{"formula": "tetragonal CdKAs", "sg": "P4/nmm", "case": "V_K", "xc": "the study of a defect (r2SCAN+rVV10, against HSE06's band edges)", "defect formation energy for a midgap Fermi level, minimized over the allowed atomic chemical potentials [eV]": 0.33}